DFT results

crystal	symmetry	case	method	remark	result
1T-PtSe2	-	-1% biaxial strain in the (0001) plane	LDA	-	DOS near EF (about ±0.2 eV) 0.249 states/eV per atom; Fermi velocity averaged over the Fermi surface 4.860 10⁵ m/s; ΔE vs. the undeformed cell 2.740 meV/atom; average of the two in-plane principal stresses (tension taken as positive) -2.164 GPa
Zr2TiNbN4	Pmmm	-	PBEsol	-	DOS near EF (about ±0.2 eV) 0.393 states/eV per atom
Rh3Cu3In2	R-3m	on the lattice of Rh3Cu3Al2	PBE	-	DOS near EF (about ±0.2 eV) 0.635 states/eV per atom
CrTeO6	P4mm	-	SCAN	doubtful	DOS near EF (about ±0.2 eV) 0.081 states/eV per atom
HfW2CN2	P3m1	at 3 GPa	r2SCAN	-	DOS near EF (about ±0.2 eV) 0.409 states/eV per atom
AgAlTe2	R3m	on the lattice of AgGaTe2	LDA	-	DOS near EF (about ±0.2 eV) 0.386 states/eV per atom; Fermi velocity averaged over the Fermi surface 6.637 10⁵ m/s
CaMn2SbBi	P3m1	+1.6% uniaxial strain along [11-20], other dimensions held	PBEsol	doubtful	DOS near EF (about ±0.2 eV) 0.300 states/eV per atom
CrNbSe4	-	2D sheet, +2.4% biaxial strain in its plane	PBEsol	-	DOS near EF (about ±0.2 eV) 0.422 states/eV per atom; spin polarisation near the Fermi level 8.94 %; max. atomic spin moment ms 2.395 μB; ΔE vs. the undeformed cell 8.000 meV/atom; average in-plane stress σ2D (+ tensile, − compressive) 1.425 N/m
CaO3	Pmm2	-	PBE+D3(BJ)	-	DOS near EF (about ±0.2 eV) 0.262 states/eV per atom; Fermi velocity averaged over the Fermi surface 6.038 10⁵ m/s
AuCu3Sn4	C2/m	-0.75% biaxial strain in the (001) plane	PBEsol	-	DOS near EF (about ±0.2 eV) 0.313 states/eV per atom; ΔE vs. the undeformed cell 1.138 meV/atom
Fe4Co5Ni	P4/mmm	-3% uniaxial strain along [100]	PBEsol	-	DOS near EF (about ±0.2 eV) 0.883 states/eV per atom; spin polarisation near the Fermi level -66.07 %; max. atomic spin moment ms 2.672 μB; ΔE vs. the undeformed cell 4.556 meV/atom; axial stress under uniaxial loading (tensile positive) -4.636 GPa
Co2Al5	C2/m	+2.4% biaxial strain in the (100) plane	rev-vdW-DF2	-	DOS near EF (about ±0.2 eV) 0.443 states/eV per atom
MgSiO2I2	Pmm2	-	LDA	-	DOS near EF (about ±0.2 eV) 0.177 states/eV per atom
NbO2	Fm-3m	-	PBEsol	-	DOS near EF (about ±0.2 eV) 1.160 states/eV per atom; Fermi velocity averaged over the Fermi surface 1.940 10⁵ m/s; structural energy difference relative to the C2/m form 169.5 meV/atom
BaHg2PAs	P4mm	-	r2SCAN	-	DOS near EF (about ±0.2 eV) 0.102 states/eV per atom
MoVS2Se2	P3m1	+2.4% biaxial strain in the (0001) plane	LDA	doubtful: the average over energy may be far from the value at the Fermi level itself, and can even change the other way	DOS near EF (about ±0.2 eV) 0.488 states/eV per atom; spin polarisation near the Fermi level -24.26 %
IrZn	P63/mmc	-	PBE	doubtful	DOS near EF (about ±0.2 eV) 0.653 states/eV per atom; Fermi velocity averaged over the Fermi surface 5.821 10⁵ m/s
Cu3Se2	P-421m	+1% biaxial strain in the (001) plane	r2SCAN	-	DOS near EF (about ±0.2 eV) 0.844 states/eV per atom; ΔE vs. the undeformed cell 0.931 meV/atom; average of the two in-plane principal stresses (tension taken as positive) 0.795 GPa
NiAs-type MoN	P63/mmc	-	rSCAN	-	DOS near EF (about ±0.2 eV) 0.437 states/eV per atom; Fermi velocity averaged over the Fermi surface 7.345 10⁵ m/s
YPt5	P6/mmm	-	WC	doubtful	DOS near EF (about ±0.2 eV) 0.630 states/eV per atom
Hf4CN3	Pm-3m	-	AM05	-	DOS near EF (about ±0.2 eV) 0.270 states/eV per atom
WReS2Te2	-	2D sheet	r2SCAN	-	DOS near EF (about ±0.2 eV) 0.468 states/eV per atom
NiCuAl2	P2/m	-0.5% biaxial strain in the (001) plane	PBEsol	-	DOS near EF (about ±0.2 eV) 0.356 states/eV per atom; Fermi velocity averaged over the Fermi surface 6.791 10⁵ m/s; ΔE vs. the undeformed cell 0.634 meV/atom; average of the two in-plane principal stresses (tension taken as positive) -1.554 GPa
NiCu4Al5	C2/m	-	LDA	-	DOS near EF (about ±0.2 eV) 0.246 states/eV per atom